Calculated properties

crystal & case & theory & remark & result \\
\hline
α-cristobalite SiO$_2$(101) with a single-silanol density of 4.9 nm⁻² & band of the O-C stretch of CH3 bonded to O (mixed with the skeletal bend at Si bonded to C and three O; 2 modes per cell) at the reacting site after the step O-H* + Si(nPr)(OMe)3 → O-Si(nPr)(OMe)2* + MeOH, 1.6 nm² per periodic cell & GGA-PBEsol & not checked against measurements; the product may have lower forms; rough, from few k-points & in-plane IR intensity per cell (x + y) 460 km/mol \\
the reaction CHNH2* → CNH2* + H* on Cu(111) & - & harmonic transition-state theory on RPBE//rev-vdW-DF2 & - & log10 of the forward rate coefficient in s⁻¹ at 200 °C 4.6; log10 of the forward rate coefficient in s⁻¹ at 300 °C 6.1; log10 of the forward rate coefficient in s⁻¹ at 400 °C 7.1; log10 of the reverse rate constant in s⁻¹ at 300 °C, per site at unit coverages 7.3 \\